Calculated properties

Y8Nb4Ir16GaSi11 [Imm2] was studied in AM05, where its N(E) within ~0.4 eV of EF equals 0.572 states/eV per atom.
Within HSE12s, NbWMo2Se8 [Cm] is found to have a N(E) within ~0.4 eV of EF of 0.247 states/eV per atom.
FeRuZn6 [Cmcm] was studied in HSE12s (remark: not the ground state; doubtful: it includes the strain energy of another functional's geometry), where its alloy formation enthalpy from the I4/mmm parent compounds RuZn3 and FeZn3 equals -43.30 meV atom⁻¹.
Mg2YPd4Al(11-20) [R-3m] (11.3 Å film) was studied in r2SCAN+D3(BJ), where its N(E) within ~0.2 eV of EF equals 0.456 states/eV per atom.
The neutral Y_Na defect (site 1 of 2) in Na2YScSe4 [P2/m] (32-atom cell, from the pure elements) was studied in HSE06 (remark: doubtful: it includes the strain energy of another functional's geometry), where its defect formation enthalpy ΔHf equals 0.15 eV.
HgZnTe2 [P1] was studied in evGW0@r2SCAN, where its calculated largest spacing between adjacent energy levels near the Fermi level equals 0.827 eV and its calculated energy gap between occupied and unoccupied states equals 0.827 eV.
Within r²SCAN, Ba2MgGa4Al3 [C222] is found to have a unit-cell edge length a of 6.459 Å, a lattice parameter b of 6.503 Å and a c of 11.13 Å.
The (10-10) surface of LuCuAl [P-62m] (18.1 Å film) was studied in HSE06 (remark: doubtful: it includes the strain energy of another functional's geometry), where its surface energy equals 1.64 J m⁻².
Ta2Nb2Se3S3 [Pm] was studied in r²SCAN, where its bulk modulus B0 equals 76 GPa.
Within LDA, Ti2NbCo(110) [P4/mmm] (4.2 Å film) is found to have a N(E) within ~0.2 eV of EF of 1.296 states/eV per atom.
The Se_Br defect (next to 3 Pb) in a sheet of CaPb2Br6 (1 in 18) was studied in HISS, where its electron affinity χ equals 6.06 eV.
Within PBEsol, the Ga_Si defect (site 2 of 3) in MoNi2Si3 [R3m] (1 in 12) is found to have a substitution energy E_sub of 0.11 eV.
Within r2SCAN+D3(BJ), a neutral F interstitial in VB2F8 [C2/m] (33-atom cell) is found to have a total spin magnetic moment of the cell of 8 μB and a highest spin moment of any atom of 2.451 μB.
SrPt3Ga2 [P6/mmm] was studied in r²SCAN, where its N(E) within ~0.4 eV of EF equals 0.277 states/eV per atom.
Within rev-vdW-DF2, an isolated sheet of Ta5Se2 [I4/mmm] (2 layers) is found to have a calculated energy gap of 0.00 eV.
The neutral Cu_i defect in BaCrSeO6 [C2] (27-atom cell, from the pure elements) was studied in r²SCAN (remark: doubtful), where its defect formation enthalpy ΔHf equals -0.05 eV.